Computed values

Compound, Symmetry, Case, Method, Remark, Result
pyrochlore Hf2Eu2O7, -, "neutral missing europium atom, 44-atom cell", PBEsol, -, electronic DOS in a window of about ±0.4 eV centered on the Fermi energy 0.751 states/eV per atom; spin polarisation in the vicinity of the Fermi level 87.87 %; net spin magnetization integrated over the cell 39 Bohr magnetons; maximum site-projected spin moment 5.992 Bohr magnetons
In3Fe2Sr, Cmcm, "gallium on the indium site (8-fold site), 1 in 12", r2SCAN, not the ground state, electronic DOS in a window of about ±0.4 eV centered on the Fermi energy 0.562 states/eV per atom; spin polarisation in the vicinity of the Fermi level -39.60 %; net spin magnetization integrated over the cell 21.28 Bohr magnetons; maximum site-projected spin moment 2.858 Bohr magnetons
Al2NbZr3C2, P3m1, "neutral missing aluminum atom (next to 6 Al, 3 Nb and 3 Zr), 32-atom cell", PBEsol, -, electronic DOS in a window of about ±0.4 eV centered on the Fermi energy 0.517 states/eV per atom
ordered Sr0.5Ca0.5F, R-3m, "oxygen on the fluorine site, 25% O", vdW-DF-cx, "doubtful: the average over energy may be far from the value at the Fermi level itself, and can even change the other way", electronic DOS in a window of about ±0.4 eV centered on the Fermi energy 0.262 states/eV per atom
AlV2C MAX phase, P6_3/mmc, -, PBEsol, -, electronic DOS in a window of about ±0.4 eV centered on the Fermi energy 0.546 states/eV per atom
GaCuZr, Imm2, "neutral copper-on-gallium antisite defect, 24-atom cell", HSE12s, -, electronic DOS in a window of about ±0.4 eV centered on the Fermi energy 0.588 states/eV per atom
AuPtMg2Ba, I4mm, "neutral carbon in an interstitial position, 25-atom cell", r²SCAN+D3(BJ)-ATM, -, electronic DOS in a window of about ±0.4 eV centered on the Fermi energy 0.385 states/eV per atom
GeBiTe3, P21/m, -, optB88-vdW, -, electronic DOS in a window of about ±0.4 eV centered on the Fermi energy 0.620 states/eV per atom